Simulation summary

With PBE, we obtain for ordered NaTa0.5Nb0.5O3 [R3] a formation enthalpy of -2.6 eV per atom.

With PBE, we obtain for Co2IrPtSi4 [Pm] (m/n superlattice, m = 1, n = 1) a mass per unit volume of 9.653 g/cm³, an average nearest-neighbor distance ⟨dNN⟩ of 2.312 Å, a lattice parameter a of 5.368 Å, a cell length b of 3.268 Å, a c-axis length of 6.055 Å and a conventional-cell β of 90.23 °.

With PBE, we obtain for ordered In0.5Al0.25Ga0.25P0.25As0.75 [P3m1] (m/n superlattice, m = 3, n = 3) a cell volume per atom of 26 Å³ per atom.

With r2SCAN, we obtain for LaPtSi [I4_1md] a cell volume per atom of 22 Å³ per atom.

Calculations on Al4NiRhRu2 [Pmm2] with PET-OMat-S (machine-learned potential) yield a G_Hill of 108.0 GPa, a polycrystalline Young's modulus (Hill) of 271.0 GPa, a νH of 0.255, a polycrystalline P-wave velocity of 6.648 km/s, an isotropic aggregate VS of 3.814 km/s and a Debye temperature ΘD from the average sound velocity of 533.9 K.

Calculations on AsI2S2Sb [Pmc2_1] (m/n superlattice, m = 2, n = 2) with r2SCAN+D3(BJ) yield a cell volume per atom of 29 Å³ per atom.

Calculations on CsLaO6Zr2 [Amm2] with r2SCAN yield a cell volume per atom of 15 Å³ per atom.

Calculations on HfSn3Se4S4 [R3m] (1 + 1 superlattice) with r2SCAN yield a cell volume per atom of 25 Å³ per atom.